Computed values

Within PBE+D3(BJ), Mo₂WNbS₈ (#156) ((0001)-plane biaxial strain: +2.25%) is found to have a strain normal to the (0001) plane of -0.632 %.
Within PBE+D3(BJ), In2PI (P3m1) (+0.8% biaxial strain in the (0001) plane) is found to have a strain normal to the (0001) plane of -0.546 %.
Within PBEsol, Al₂Nb₃Ti₃C₄ (#164) ((0001)-plane biaxial strain: +3%) is found to have a strain normal to the (0001) plane of -2.262 %.
Within rev-vdW-DF2, ZrSnPtSe6 (R3) (+1.6% biaxial strain in the (0001) plane) is found to have a strain normal to the (0001) plane of -1.990 %.
Within PBEsol, AlCu₂Ag₂ (#160) ((0001)-plane biaxial strain: +1.6%) is found to have a strain normal to the (0001) plane of -1.282 %.
Within PBE, SnSi5C6 (P3m1) (-3% biaxial strain in the (0001) plane) is found to have a strain normal to the (0001) plane of 0.714 %.
NbTa₂Ti₃C₆ (#156) ((0001)-plane biaxial strain: +2.4%) was studied in PBEsol, where its strain normal to the (0001) plane equals -1.573 %.
PtSnS₃Se (#156) ((0001)-plane biaxial strain: -0.8%) was studied in PBE+D3(BJ), where its strain normal to the (0001) plane equals 0.840 %.